Calculated properties

Ag2GeSSe2(100) surface (Cmc2_1, No. 36), 6.1 Å thick layer by LDA -> electron affinity 4.7 eV